Q: What does HSE give for tetragonal germanium ditelluride (I-42d, #122)?
A: The calculated band gap Eg is 0.79 eV.
When GeTe2 (phase not stated) is measured, the optical gap is 0.7 eV (film, crystallised by annealing at 200 C, 100 nm thick, Tauc plot).

Task: estimate the r²SCAN result for tetragonal P2ScZr (P4/mmm, #123).
Answer: calculated band gap Eg 0.00 eV

Task: estimate the HSE result for As2O3 (Pc).
Answer: calculated band gap Eg 4.81 eV
Experiment gives As2O3 (monoclinic, P21/c) a band gap of 4.0 eV.

Q: What does HSE give for monoclinic BaHfO8V2 (C2/m, #12)?
A: The calculated band gap Eg is 4.67 eV.